DFT results

We ran DFT-r2SCAN on neutral Co on the Ta site in half-Heusler TaCoSb (24-atom cell, chemical potentials of the pure elements) (remark: doubtful: it includes the strain energy of another functional's geometry) and found that its formation energy is -1.01 eV. When neutral Na on the Ce site in NaBaCeAsO6 [F-43m] (40-atom cell, chemical potentials of the pure elements) is calculated with SevenNet-l3i5 (machine-learned potential), the formation energy is 9.05 eV.